Calculated properties

substoichiometric polar Pca2_1 Hf0.25Zr0.75O2 with uncompensated oxygen vacancies occupying 1.56% of the O sublattice, fully relaxed Zr24Hf8O63 supercell, one special quasi-random structure
functional: r2SCAN+rVV10
effective CN of Hf: 6.8
mean bond distance of Hf to its bonded neighbours: 2.133 Å
effective CN of Zr: 6.6
mean bond distance of Zr to its bonded neighbours: 2.145 Å
effective CN of O: 3.4
mean bond distance of O to its bonded neighbours: 2.140 Å

the gas-phase dissociation GaMe → Ga + CH3
functional: B2GP-PLYP-D3(BJ)//ωB97X-D3(BJ)
remark: not checked against measurements
bond dissociation energy (BDE) at 0 K: 2.63 eV

Cu native-oxide surrogate, Cu2O(100) with 5.6 bridging OH per square nanometer, reaction butanal → C4H7O* + H* (as an enolate), 1.43 nm² periodic slab model
functional: rev-vdW-DF2//r2SCAN+rVV10
remark: r2SCAN+rVV10 missed its lab check on barriers; a lower path may exist
transition-state energy relative to the adsorbed state: 1.50 eV
TS energy relative to separated reactants: 0.87 eV

the gas-phase dissociation TiCl4(NMe3)⁻ → TiCl3(NMe3) + Cl⁻
functional: ωB97M-V//ωB97X-D3(BJ)
remark: not checked against measurements; far from the other functionals
energy change on dissociation at 0 K: 2.08 eV

gaseous [Sn(OH)2]2
functional: PBE0-D3(BJ)
shortest Sn-O distance, centre to ligand: 2.008 Å
maximum Sn-O distance between the central atom and its ligands: 2.188 Å
IAO atomic charge at the Sn centre: 0.95 e
Bader charge of the central Sn atom: 1.35 e
internuclear distance between the central atoms: 3.257 Å

amorphous HfSiO4 network, one Ne atom, bottleneck of one cell, ring = 3 Hf + 4 Si + 7 O, d(bottleneck center–nearest atom) = 1.46 Å in the unperturbed host, guest–host d_min = 2.32 Å for Ne···O
functional: r2SCAN+rVV10
remark: a learned potential made the glass; the top is approximate, as no saddle converged
length of the activated jump: 4.6 Å
max net atomic shift over the hop (glass atoms only): 0.2 Å
single-hop migration barrier from the shallower site (coarser settings): 1.10 eV
saddle-point energy of that single hop relative to its lower-energy endpoint (lower-precision settings): 1.37 eV

Co substituting for Si at the (112)[1-10] symmetric tilt grain boundary in C11b MoSi2, substituting for Si on the boundary plane, one solute atom per 0.82 nm²
functional: r²SCAN
remark: not checked against measurements; the solute relaxes over 1 Å off that site
E_seg vs. substitutional solute in bulk MoSi2 (E_seg < 0: segregation favored): -1.10 eV

hexagonal CrBa3N3 (P6_3/m), geometry optimized at the r²SCAN level
functional: r2SCAN+SOC + Boltzmann transport with a constant mean free path
remark: the same calculation in r2SCAN missed its lab check; the structure isn't fully relaxed; a component's sign depends on the scattering that is assumed; so anisotropic that a polycrystal's value can lie far from the mean; numerically unsure, as it hardly conducts in one direction
ordinary Hall coefficient for B ∥ a and ωcτ ≪ 1 at 295 K (RH < 0 for electrons): -6.33 ×10⁻¹⁰ m³/C
normal Hall coefficient at 295 K in a weak magnetic field parallel to c (negative for n-type conduction): 437 ×10⁻¹⁰ m³/C
ordinary RH at 295 K (low-field limit, directional average, negative if electron-like): 141 ×10⁻¹⁰ m³/C

monoclinic hafnium oxide, Si_Hf-O_i pair, charge +1, spin 1/2, about C1 symmetry, nucleus: Hf with 8 O at 2.03 to 2.68 Å, 2.68 Å from the atom with the most spin
functional: DD-PBE0 on HSE06 geometries
Voronoi spin population of the atom: -0.003 electrons

gas-phase dissociation TiCp2Me → TiCpMe + Cp
functional: r2SCAN-D4//ωB97X-D3(BJ)
remark: not checked against measurements
bond dissociation energy (BDE) at 0 K: 3.94 eV

rutile-structured TiO2 with 1 bismuth substituted for titanium and 1 interstitially incorporated hydrogen per 8 formula units, most stable ordering identified (P1), optimized at zero stress, undistorted rutile axes labeled so that a ≤ b
functional: PBEsol
remark: the same calculation in PBEsol on the r2SCAN+rVV10 structure missed its lab check
high-frequency dielectric constant along a: 6.36
optical dielectric constant along the b axis: 6.47
high-frequency dielectric constant along c: 7.58

gaseous CoF(CO)2, name: dicarbonylfluorocobalt
functional: ωB97M-V//ωB97X-D3(BJ)
remark: not checked against measurements; the double hybrid and the other functionals disagree; spin-contaminated
vertical electron affinity (VEA): 1.13 eV

zinc-blende GeSi (F-43m), Al on Si's site, ordered model, charge -1, no free-carrier scattering, 1e20 defects/cm³
functional: r2SCAN + T-matrix and Boltzmann transport
remark: this method missed its lab check on dopants that give free carriers; the change in the bonds probably reaches beyond the atoms calculated; the real, disordered material conducts heat much less well
lattice contribution to the thermal conductivity at 200 K: 142 W/m·K
lattice contribution to the thermal conductivity at 400 K: 75.4 W/m·K
lattice contribution to the thermal conductivity at 600 K: 51.5 W/m·K

antipolar orthorhombic (Pbca) Hf0.5Zr0.5O2 with Ga on 6.25% of the cation sites and compensating vacancies on 1.56% of the O sites, clamped to the polar phase's (001) plane at 0% biaxial strain, in its own lowest orientation, one quasi-random Hf15Zr15Ga2O63 cell
functional: LDA
remark: not checked against measurements
pseudocubic short-axis length: 4.965 Å
median of the three pseudocubic lattice parameters: 4.986 Å
maximum pseudocubic lattice parameter: 5.185 Å

freestanding (10-10)-oriented α-Ga2O3 (corundum structure, R-3c) film 6 cation layers thick, indexed with a = 5.0 Å, b = 5.0 Å, c = 13.4 Å, no adsorbates
functional: one-shot HSE06 on r2SCAN+rVV10 orbitals and geometries
remark: not checked against measurements; the k-mesh can miss a band edge
ionisation energy (mean of both faces): 8.17 eV
E_vac − E_CBM averaged over both faces: 4.36 eV
theoretical VBM–CBM gap (counting any surface states): 3.81 eV

P42/nmc tetragonal Hf0.5Zr0.5O2, Ca on 3.12% of cation sites, compensating O vacancies on 1.56% of O sites, epitaxially strained to the (111) plane of the polar phase at 0% biaxial strain, in its own lowest-energy orientation, single Zr16Hf15CaO63 SQS
functional: r2SCAN+rVV10
Q_Bader(Ca), mean: 1.58 e
Q_Bader(Hf), mean: 2.73 e
Q_Bader(Zr), mean: 2.70 e
Q_Bader(O), mean: -1.36 e

isolated neutral Te–Pb atom pair, lowest state identified, atoms colliding head-on, vs. initial relative kinetic energy
functional: scalar-relativistic PBE0
remark: not checked against measurements; lacks spin-orbit coupling, which matters here
minimum internuclear distance at a collision energy of 1 eV: 2.035 Å
minimum internuclear distance at a collision energy of 3 eV: 1.964 Å
minimum internuclear distance at a collision energy of 10 eV: 1.805 Å
minimum internuclear distance at a collision energy of 30 eV: 1.584 Å
minimum internuclear distance at a collision energy of 100 eV: 1.301 Å

Si-N bond breaking by HF + H3O⁺ (aqueous, SiO_xN_y cluster model Si(OSiH3)2(NH2)-NHSiH3), 1 M pre-complexed etchant, +3 explicit H2O, associative route
functional: ωB97M-V/C-PCM//B3LYP-D4
remark: this method missed its lab check; the change with temperature is unreliable; probably overstates the barrier, as another protonated group would leave first; another path, with a much lower barrier, may be taken instead; ωB97M-V's Si-N barriers are far below those from measured etch rates
log10(k_Eyring/s⁻¹) per bond at 80 °C with 1 mol/L pre-associated etchant: 8.1

bixbyite In2O3 (Ia-3), Ca on In's site, charge +1, spin 1, on the In site with 6 O at a mean 2.18 Å, about Ci symmetry, nucleus: O with 2 In at 2.15 to 2.23 Å and 1 Ca at 2.37 Å, with the most spin, mean of 2 alike
functional: r2SCAN on HSE06 geometries
remark: a lower, rearranged state exists; in a test radical the isotropic part was over 25% off the all-electron value
¹⁷O hyperfine coupling (Axx + Ayy + Azz)/3: -37.3 MHz
A_dip(¹⁷O) (A∥ = A_iso + 2A_dip): -48.1 MHz

bare Cu(111), O atom (bonded to H and C, and to Cu of the surface) of intact adsorbed EtOH, coverage 1.14 per nm²
functional: PBEsol ΔSCF on r2SCAN+rVV10 geometries
BE(O 1s) relative to the Fermi edge with single-line experimental calibration: 533.04 eV

an O vacancy near the interface of HfO2/SiO2 on Si(001), 1.3 Å into the amorphous SiO2 from interface 4, the lower (001) face of Si against SiO2, at a site bonded to 2 Si
functional: HISS
remark: one site in one model; shallow levels aren't counted
stable charge state throughout the Si band gap: 0.00 e

first transition state in the aqueous cleavage of the Si-O bond of Si(OH)3-OHf(OH)3 (a cluster model of a silicate of Hf) by water, 3 further explicit waters, in pure water, associative path; at this point: Si-O forms and H transfer
functional: ωB97M-V/SMD//B3LYP-D4
bond order (Wiberg) of the Si–O linkage to the departing fragment: 0.60
partial charge on the central Si from IAO population analysis: 1.88 e
IAO partial charge of the leaving oxygen atom: -0.85 e
Wiberg bond index of the forming Si–O bond: 0.41

SiO2(101) surface (α-cristobalite) bearing 4.9 OH/nm² as single silanols, reaction O-InMe2* + H2O → O-InMe(OH)* + CH4 (co-reactant's ligand exchange; following O-H* + InMe3 → O-InMe2* + CH4; the grafted In is bonded to one O and one OH of the surface), 1.63 nm² simulation cell
functional: r2SCAN+rVV10
lower bound on the imaginary mode frequency at the first-order saddle point: 1093 1/cm

Cl⁻ production by DEA to gas-phase C2HCl3 with CCl2CH as the neutral fragment, parent molecule: trichloroethylene
functional: r2SCAN-D4//ωB97X-D3(BJ)
remark: not checked against measurements
thermochemical threshold Eth(0 K): 0.33 eV